amorphous InGaZnO4, Ga atom (bonded to 5 O; 3.47 Å from the defect) at an O vacancy (charge +2; the missing O was bonded to 1 In, 2 Ga and 1 Zn; nearest metals Ga at 2.2 Å, Ga at 2.2 Å, In at 2.3 Å, Zn at 2.7 Å and In at 3.3 Å) by DFT-r2SCAN (remark: such values missed their lab check; a learned potential made the glass; the sign means little, as η is near 1) → ⁷¹Ga quadrupolar coupling constant C_Q 9.2 MHz, quadrupole asymmetry parameter η 0.99
a-SiO2 with an OH site density of 4.1 sites/nm², reaction O-[C3H9Si]* + CoCp2 → O-Co(C5H5)* + [C3H9Si]C5H5 (CoCp2 = bis(cyclopentadienyl)cobalt) at a full inhibitor layer of (dimethylamino)trimethylsilane (bound by SiMe3(NMe2) + H* → SiC3H9* + C2H7N; 2.8 per nm²), 1.45 nm² cell, gas at 10 Pa by transition-state theory on r2SCAN+rVV10 (remark: not checked against measurements; from a constrained structure, not a true saddle; one patch of a glass that a learned potential made; the slab has a lower form; with estimated vibrations) → log10 of the attempt frequency for reaction from the adsorbed state in s⁻¹ at 250 °C 11.2, base-10 logarithm of the unimolecular rate constant from the adsorbed state in s⁻¹ at 250 °C -22.5